Computed values

rev-vdW-DF2 predicts that the reaction CH3CCCCH3* + O* → CH3CCCCH2* + OH* on Mo(110) (remark: not checked against measurements) has a reaction energy (each species adsorbed separately) of 1.01 eV.
r2SCAN+rVV10 predicts that the reaction EtI → C2H4* + I* + H* (in which further bonds part too; EtI = iodoethane) on clean Ru(0001) surface (1.01 nm² surface unit cell) (remark: not checked against measurements; other bonds change too) has a reaction energy (from the separated reactants to the adsorbed products, with the surface annealed) of -3.89 eV.